Compound & Case & Theory & Remark & Bond length S-F [Å] & Bond length S-Ta (to the surface) [Å] & Height above the adsorbate-free surface's top heavy atom [Å] \\
\hline
clean cubic TaN(100) in a distorted geometry & S atom (in F2S; bonded to 2 F, and to Ta of the surface) of reacted SF6 (split into F2S (on Ta) and 4 × F (on Ta)), coverage 0.65 × 10¹⁴ cm⁻² & r²SCAN+rVV10 & the thin slab distorts; the surface is metastable, as it has a lower form; other products may be lower & 1.59 & 2.57 & 1.9 \\